Formula	System	Method	Remark	E(0/-1) − E_V in terms of the 4H-SiC valence band edge [eV]	Energy of the 4H-SiC CBM above the 0/-1 transition level [eV]	Thermodynamic transition level ε(0/-1) relative to the valence band maximum of amorphous SiO₂ [eV]	E_c − E(0/-1), amorphous SiO₂ [eV]	E(0/-2) − E_V in terms of the 4H-SiC valence band edge [eV]	Energy of the 4H-SiC CBM above the 0/-2 transition level [eV]
interstitial oxygen near the interfaces of SiO₂ on the polar basal faces of 4H-SiC	0.3 Å from interface 1 into the 4H-SiC, Si-face (0001) 4H-SiC in contact with SiO₂, 1×C + 1×Si bonds for Q = 0, 4×Si bonds for Q = -2	HSE06	one site in one model; one charge is only metastable; its depth differs with its charge; this method missed its lab check	6.09	-2.96	8.27	-0.80	3.57	-0.44